Calculated properties

At the hybrid DFT (HSE06) level, N on O's site in ZnWO4 (P2/c) (site 4g at 0.24 0.12 0.6) (remark: further charges may be stable) shows a transition level above valence band (+3/+2) of 1.08 eV, a transition level below conduction band (+3/+2) of 3.30 eV, a transition level above valence band (+2/-1) of 1.74 eV and a transition level below conduction band (+2/-1) of 2.65 eV.

According to r2SCAN+rVV10 with HSE06 band edges, a S interstitial in thallium bismuth sulfide (TlBiS$_{2}$) (R$\bar{3}$m, No. 166) (growth conditions most conducive to defect formation) has a formation energy with Fermi level at valence band top (charge +4) of 1.66 eV, a formation energy with Fermi level at valence band top (charge +3) of 1.83 eV, a formation energy with Fermi level at valence band top (charge +2) of 1.55 eV, a formation energy with Fermi level at valence band top (charge +1) of 1.35 eV, a formation energy with Fermi level at valence band top (charge 0) of 1.02 eV and a formation energy with Fermi level at valence band top (charge -1) of 2.20 eV.

According to DFT (r2SCAN), Nb4 Si5 V2(110) surface (Ibam, No. 72) (terminated by Si over Si and Si) has a surface energy of 2.0 J/m2.

At the r2SCAN+rVV10 with HSE06 band edges level, Cl incorporated on the O sublattice in C$_{28}$H$_{20}$Br$_{2}$HgN$_{8}$O$_{2}$ (P$\bar{1}$, No. 2) (remark: further charges may be stable) shows a transition level above valence band (+1/0) of 0.82 eV and a transition level below conduction band (+1/0) of 1.68 eV.